Calculated properties

According to a mean-field microkinetic model on r2SCAN+rVV10//rev-vdW-DF2 (worse than guessing on published processes), Ni grown by thermal ALD on Ni(111) with the Ni(dmap)2/NH3/H2 sequence (doses: 10 Pa for 2 s then 100 Pa for 10 s then 100 Pa for 10 s, with 5 s purges, dmap: 1-dimethylamino-2-propoxide) (remark: this model missed its lab check; the model has no sink for the precursor's carbon, so any that stays limits growth; no growth of Ni, with solid C favoured; that may be false, as this functional puts deposition too far uphill) has a net Ni growth per cycle (100 °C) of 0.00 atoms/nm².